hydroxylated α-cristobalite SiO₂(101) (single silanols, 4.9 OH/nm²), band of the Si-O stretch of OH bonded to Si (mixed with the motion of the slab's own bonds; 2 modes per cell) at the reacting site after the step Hf-O-H* + SiCl4 → Hf-O-SiCl3* + HCl (earlier: HfCl4 binds at O-H and loses Cl as HCl, then H2O replaces the grafted group's Cl with OH, releasing HCl (three times)), cell area 1.6 nm² / rev-vdW-DF2 (remark: not checked against measurements; the product may have lower forms) / infrared intensity (per cell, field normal to the surface) 71 km/mol
ZnInGaO4 (R3m), Y on In's site, ordered model, neutral / r²SCAN / distance from Y to O (the 3 nearest O) 2.26 Å / stretching force constant between Y and O (the 3 nearest O) 4.5 eV/Å² / distance from Y to O (the 4th to 6th nearest O) 2.29 Å / stretching force constant between Y and O (the 4th to 6th nearest O) 3.3 eV/Å²